First-principles data

According to r2SCAN + T-matrix and Boltzmann transport, a Co interstitial defect (Coᵢ) in AlN (aluminum nitride) (orientation-averaged, defect charge +1, spin moment 2 μ_B, neglecting scattering by free electrons and holes) (remark: this method missed its lab check on dopants that give free carriers; the defect's scattering is probably a little low; leaves out scattering by the defect's spin or reorientation) has a lattice thermal conductivity at 300 K (1e17 defects/cm³) of 344 W/(m K), a lattice thermal conductivity at 300 K (1e18 defects/cm³) of 337 W/(m K), a lattice thermal conductivity at 300 K (1e19 defects/cm³) of 288 W/(m K), a lattice thermal conductivity at 300 K (1e20 defects/cm³) of 155 W/(m K) and a lattice thermal conductivity at 300 K (1e21 defects/cm³) of 52.7 W/(m K).
At the HSE06 on r2SCAN geometries level, an O atom (bonded to 3 Ga; 2.81 Å from the defect) at an O vacancy holding one H (charge +1; as H on metal; the missing O was bonded to 3 Ga; nearest metals Ga at 1.7 Å, Ga at 2.1 Å, Ga at 2.2 Å, Ga at 3.4 Å and Ga at 3.6 Å) in amorphous In-Ga mixed oxide with a molar In-to-Ga ratio of 1:5 (remark: such values missed their lab check; a learned potential made the glass; the structure isn't a minimum in HSE06) shows a quadrupole coupling C_Q of ¹⁷O of 7.13 MHz.
According to r2SCAN, a Ga atom (bonded to 4 O; 3.60 Å from the defect) at an O vacancy holding one H (charge +1; as H on metal; the missing O was bonded to 1 In and 2 Ga; nearest metals Ga at 1.7 Å, In at 2.0 Å, Ga at 2.6 Å, Ga at 3.3 Å and In at 3.4 Å) in amorphous In-Ga oxide (In:Ga = 1:2) (remark: such values missed their lab check; a learned potential made the glass) has a quadrupole coupling C_Q of ⁷¹Ga of -11.2 MHz and a field-gradient asymmetry η of 0.42.
According to ωB97M-V//r2SCAN+rVV10 with a CCSD(T) cluster correction, the reaction Ge2H6(g) + H* → GeH3* + GeH4(g) (exchange with a surface group; the molecule's Ge atom gives one of its own H atoms to the leaving group, and takes the surface's) at a surface Sn atom next to Ge on hydrogen-passivated germanium (001) surface with 2×1 periodicity (slab model with a 2.56 nm² lateral cell) (remark: not checked against measurements) has an adsorption energy before reaction (negative if bound) of -0.46 eV.